With BEEF-vdW (VASP), we obtain for oxygen on a monolayer of Pt on Ir(111), after 100 L of O2 at 300 K a chemisorption energy of the last oxygen atoms added of -0.55 eV and an average O adsorption energy of -0.47 eV. Calculations on oxygen on a monolayer of Rh on Ir(111), after 7 L of O2 at 600 K with r2SCAN (VASP) yield a chemisorption energy of the last oxygen atoms added of -2.12 eV and an average O adsorption energy of -2.14 eV. With r2SCAN (VASP), we obtain for oxygen adsorbed on a single atomic layer of rhodium on platinum (111) after a dose of 300 langmuir of O2 at 600 kelvin a chemisorption energy of the last oxygen atoms added of -1.77 eV and an average O adsorption energy of -2.22 eV.